NH$_{3}$ on the siloxane-terminated α-quartz SiO$_{2}$(0001) surface, associative (non-dissociative) adsorption at 0.70 nm⁻² by RPA@PBEsol//r2SCAN+rVV10 (remark: not checked against measurements) -> electronic adsorption energy ΔE$_{ads}$, exothermic negative -0.12 eV